Computed values

crystal  case  method  remark  result
cation-codoped polar orthorhombic HfO2 containing Y (6.25% of cation sites) and Ta (6.25% of cation sites)  (001) film with ε_xx = ε_yy = +2% in the film plane, one quasirandom Hf28Y2Ta2O64 supercell, monodomain, index 1 for the long axis, index 3 for the polarization direction relative to fluorite  r2SCAN+rVV10  -  clamped-ion piezoelectric constant e33 0.58 C/m²; internal-strain part of the piezoelectric constant e33 -2.70 C/m²; clamped-ion elastic constant C33 432 GPa
wz-ZnO with Sc and compensating vacancies on 4.17% and 2.08% of the cation lattice sites, respectively  0 GPa, Zn45Sc2O48 quasirandom supercell, single configuration, one polar domain  r2SCAN+rVV10  functionals disagree widely  clamped-ion piezoelectric constant e33 -0.64 C/m²; internal-strain part of the piezoelectric constant e33 2.68 C/m²